1. LiZrRhSi (F-43m): HSEsol theoretical smallest direct gap 2.643 eV, hole mass (harmonic mean over directions) 0.831 m_e, shear modulus (Hill average) 86.78 GPa, Young's modulus (Hill average) 222.2 GPa, elastic constant C11 247.6 GPa, elastic constant C12 129.0 GPa
2. Na2CN2 (C2/m), +2% (001) biaxial strain: hybrid DFT (HSE06) theoretical band gap 4.27 eV
3. Mo3WS6Se2 (Imm2), pressure: 0.5 GPa: rev-vdW-DF2 volume 18.4 Å³ per atom
4. Mn2Ag2NiO6 (R3), pressure: 2 GPa: DFT (r2SCAN) mean electron effective mass 1.18 electron masses
5. C7H5Br2NO2 (P-1), uniaxially strained by +2% along [010], zero transverse strain: HSE06+D3(BJ) (remark: doubtful) mean electron effective mass 5.37 electron masses
6. Mg5HgSe4Te2 (P3m1): DFT (PBEsol) shear modulus (Hill average) 13.07 GPa, Young's modulus (Hill average) 35.65 GPa, elastic constant C11 62.72 GPa, elastic constant C12 36.98 GPa, elastic constant C13 32.00 GPa
7. CrGeO3 (Pmma), spins ferromagnetic: DFT-LDA formation energy -1.67 eV per atom
8. GaIr4Mn3 (Pmmm): DFT (r2SCAN) net magnetic moment 1.31 μB per atom